DFT results

## Y3Fe2Cd [P4/mmm]
r2SCAN meta-GGA results
remark: doubtful: it relaxed to a cell whose proportions differ from the given one's by over 8%; without LO-TO splitting
highest phonon wavenumber at q = 0 (without LO–TO splitting): 184 cm^-1

## LuHfN [P-6m2]
DFT (PBEsol) results
remark: without LO-TO splitting
highest phonon wavenumber at q = 0 (without LO–TO splitting): 557 cm^-1

## CdHgS2 [C2], -1.2% biaxial strain in the (010) plane
r2SCAN meta-GGA results
remark: without LO-TO splitting
highest phonon wavenumber at q = 0 (without LO–TO splitting): 333 cm^-1

## BaWS4 [I41/a]
PBE0+SOC results
remark: without LO-TO splitting
highest phonon wavenumber at q = 0 (without LO–TO splitting): 497 cm^-1

## Pd7Cu [Fm-3m]
GFN1-xTB (tight binding) results
remark: without LO-TO splitting
highest phonon wavenumber at q = 0 (without LO–TO splitting): 201 cm^-1

## indium(I) sulfide [P-3m1]
PET-OMAD-S (machine-learned potential) results
remark: without LO-TO splitting
highest phonon wavenumber at q = 0 (without LO–TO splitting): 156 cm^-1

## Ti3Si [I4/mmm], on the lattice of Ti3Ge
DFT (PBEsol) results
remark: without LO-TO splitting
highest phonon wavenumber at q = 0 (without LO–TO splitting): 322 cm^-1

## CaCdPH [R-3m]
r2SCAN meta-GGA results
remark: without LO-TO splitting
highest phonon wavenumber at q = 0 (without LO–TO splitting): 1189 cm^-1

## KGdTe2 [R-3m], +1.6% uniaxial strain along [0001]
HSE06 hybrid DFT results
remark: without LO-TO splitting
highest phonon wavenumber at q = 0 (without LO–TO splitting): 150 cm^-1

## Pd6CuAu2Zn3 [Cmmm], at 10 GPa
PET-OMat-S (machine-learned potential) results
remark: without LO-TO splitting
highest phonon wavenumber at q = 0 (without LO–TO splitting): 238 cm^-1

## InAlSb2 [R3m]
r2SCAN meta-GGA results
remark: without LO-TO splitting
highest phonon wavenumber at q = 0 (without LO–TO splitting): 319 cm^-1

## FrKF2 [R-3m]
DFT (PBEsol) results
remark: without LO-TO splitting
highest phonon wavenumber at q = 0 (without LO–TO splitting): 238 cm^-1